DFT results

compound  symmetry  theory  calculated energy gap [eV]
LiAgBiNbO6  R3  HSE06@PBE  1.24
monoclinic ordered Ge$_{0.25}$Si$_{0.75}$  C2  r2SCAN  0.00
rhombohedral yttrium monoaluminate  R$\bar{3}$c  HSE06@PBE  6.98
wolframite-type zinc tungsten oxide  -  HSE06@PBE  4.70